We ran RPBE ΔSCF on r2SCAN+rVV10 geometries on a surface Ta atom (bonded to 5 N, and to N of the adsorbate; 0.5 Å below the adsorbate-free surface's top heavy atom; one of 3 alike) beside intact adsorbed Hf(NEtMe)4 on bare cubic TaN(100), distorted (coverage 0.65 per nm²) (remark: its lab check passed, but had no case like this; the thin slab distorts; the surface is metastable, as it has a lower form; the slab is probably too thin, so it may be 0.4 eV off) and found that its core-level Ta 4f7/2 binding-energy shift (relative to the substrate's own line) is -0.10 eV.

We ran PBEsol ΔSCF on r2SCAN+rVV10 geometries on a Ta atom (in C8H24N4Ta; bonded to 4 N, and to Ge of the surface) of the adsorbed product of the step Ge-H* + Ta(NMe2)5 → Ge-Ta(NMe2)4* + HNMe2 on H-terminated Ge(100)-(2×1) (one H per dimer atom) (coverage 0.78 × 10¹⁴ cm⁻²) (remark: not checked against measurements; the product may have lower forms; less sure, as electrons probably drifted into a level that the hole pulls down; less sure for a transition metal in a compound) and found that its core-level Ta 4f7/2 binding-energy shift (relative to Ta bonded to 5 N in gaseous Ta(NMe2)5) is 0.40 eV.

We ran r2SCAN ΔSCF on r2SCAN+rVV10 geometries on a surface Ta atom (bonded to 5 O, and to N of the adsorbate; 3.7 Å below the adsorbate-free surface's top heavy atom) beside intact adsorbed pyridine on a-Ta2O5 (4.7 OH/nm²) (coverage 0.79 × 10¹⁴ cm⁻²) (remark: its lab check passed, but had no case like this; one small patch, and a learned potential made the glass; the surface is metastable, as it has a lower form; less sure for a transition metal in a compound) and found that its core-level Ta 4f7/2 binding-energy shift (relative to the substrate's own line) is -0.28 eV, its initial-state part of the Ta 4f7/2 shift (relative to the substrate's own line) is -0.22 eV and its final-state (screening) part of the Ta 4f7/2 shift (relative to the substrate's own line) is -0.06 eV.